Computed values

crystal & symmetry & functional & result \\
\hline
Ca2NF & R-3m & DFT-r2SCAN & average Ca Bader charge 1.45 e; average N Bader charge -2.00 e; average F Bader charge -0.90 e \\
Cs$_{5}$AsP$_{4}$S$_{12}$ & P4$_{2}$/m & r2SCAN+rVV10 & second-order elastic constant C$_{11}$ 19.6 GPa; second-order elastic constant C$_{12}$ 10.3 GPa; second-order elastic constant C$_{13}$ 8.7 GPa; second-order elastic constant C$_{33}$ 34.3 GPa; second-order elastic constant C$_{44}$ 9.0 GPa; second-order elastic constant C$_{66}$ 9.5 GPa \\